Computed values

According to PBEsol, Ca<sub>2</sub>MgWN<sub>4</sub>(010) (Pmn2<sub>1</sub>) (12.8 Å slab) has a surface formation energy of 0.91 J m-2.
At the LDA level, a (100) film of Y<sub>2</sub>Pd<sub>2</sub>In (approximately 8 Å thick, with Ge on the outermost Pd sites) shows a work function φ of 3.36 eV.
According to r2SCAN, a (100) film of CuAsSe<sub>2</sub> (thickness t ≈ 8 Å (ordered-cell indices), P substitution at the outermost As sites) has a conduction band minimum below the vacuum level of 4.75 eV.
At the OFR2 level, Mn<sub>2</sub>CoNi<sub>3</sub>Au<sub>2</sub>N (Fmm2) shows a net spin moment of 1.00 μB per atom.
According to HSE06, a Cs-for-K substitution (site 1 of 2) in K<sub>2</sub>BaSnI<sub>6</sub> (R3) (1/6 substitution) (remark: doubtful: it includes the strain energy of another functional's geometry) has a ΔE<sub>sub</sub> of -0.15 eV.
According to HSE06, RbKMnF<sub>6</sub> (F-43m) has an a-axis length of 8.478 Å, a ρ<sub>calc</sub> of 3.199 g/cc, a nearest-neighbor distance averaged over all atoms of 2.072 Å and a minimum nearest-neighbour distance of 1.802 Å.
According to HSE06, a neutral vacant In site (next to 3 N) in In<sub>3</sub>Al<sub>3</sub>N<sub>2</sub>As<sub>4</sub> (P3m1) (36-atom host supercell, chemical potentials taken from the elemental phases) (remark: doubtful: it includes the strain energy of another functional's geometry) has a formation enthalpy of 4.79 eV.
At the WC level, Sb substituting for Pt in a sheet of HfSnPtS6 (1 in 4) (remark: doubtful) shows a total magnetization of the cell of 0.500 μ_B and a maximum atom-resolved spin moment of 0.065 μ_B.
According to PBEsol, Zr<sub>2</sub>Nb<sub>2</sub>C<sub>3</sub> (R-3m) has a DOS near E<sub>F</sub> (about ±0.4 eV) of 0.522 states/eV per atom.
At the HSE06 level, a neutral vacant Se site (site 1 of 2) in Cd<sub>5</sub>ZnSe<sub>2</sub>Te<sub>4</sub> (P3m1) (48 atoms/cell) shows a calculated largest spacing between adjacent energy levels near the Fermi level of 1.225 eV and a calculated energy gap between occupied and unoccupied states of 1.225 eV.
At the r2SCAN+rVV10 level, a Te-for-Se substitution in Ag<sub>2</sub>Bi<sub>2</sub>O<sub>2</sub>SSe (P4mm) (1/4 substitution) (remark: doubtful: it includes the strain energy of another functional's geometry) shows a ΔE<sub>sub</sub> of 0.50 eV.
According to PET-MAD-S 1.6 (machine-learned potential), BaMgAuAg (R3m) has a Hill shear modulus of 18.91 GPa, a VRH Young's modulus of 49.23 GPa, a stiffness matrix element C11 of 75.80 GPa, a stiffness matrix element C12 of 33.42 GPa, a stiffness matrix element C13 of 24.68 GPa and a stiffness matrix element C33 of 60.14 GPa.